Calculated properties

When gaseous BMe2(OtBu) (name: (tert-butoxy)dimethylborane) is calculated with CCSD(T)//ωB97X-D3(BJ) (remark: not checked against measurements), the vertical ionisation energy (VIE) is 10.05 eV and the first adiabatic ionization energy is 9.29 eV.